DFT results

* 2×1-reconstructed (100) face of silicon with each row consisting of identically oriented NH2–Si–Si–H dimers, band of the symmetric C-H stretch of CH3 bonded to Si (3 modes per cell) at the reacting site after the step N-H* + SiMe3(NMe2) → N-SiMe3* + HNMe2, cell area 1.2 nm²: PBEsol (remark: not checked against measurements; the product may have lower forms; rough, from few k-points) IIR per cell (in-plane, x + y) 13 km/mol
* (0001) surface of β-Si3N4 bearing 6.0 NH2 and 6.0 NH per square nanometer, band of the antisymmetric Mo-F stretch of F bonded to Mo (mixed with the motion of the slab's own bonds; the higher in wavenumber of 2 such; 2 modes per cell) at the reacting site after the step N-MoF5* + NH3 → N-MoF4(NH2)* + HF (earlier: MoF6 binds at N-H and loses F as HF; one surface proton had also moved), cell area 1.5 nm²: rev-vdW-DF2 (remark: not checked against measurements; the product may have lower forms; less sure, as it couples to atoms that were held) out-of-plane IR intensity per cell 76 km/mol
* a-SiO2 terminated by OH at an areal density of 4.1 nm⁻², band of the umbrella of CH3 bonded to N (4 modes per cell) at the reacting site after the step O-H* + SiMe2(NMe2)2 → O-SiMe(NMe2)2* + CH4, cell area 1.5 nm²: r2SCAN+rVV10 (remark: not checked against measurements; one small patch, and a learned potential made the glass; the product may have lower forms) out-of-plane IR intensity per cell 0.2 km/mol
* Ge(100)-(2×1), with one OH and one H on each dimer, and every OH on the same side of the row, band of the torsion of CH3 bonded to N (mixed with the skeletal bend at Hf bonded to three N and O; 2 modes per cell) at the reacting site after the step O-H* + Hf(NMe2)4 → O-Hf(NMe2)3* + HNMe2, 1.3 nm² cell: rev-vdW-DF2 (remark: not checked against measurements; the product may have lower forms) out-of-plane IR intensity per cell 0.0 km/mol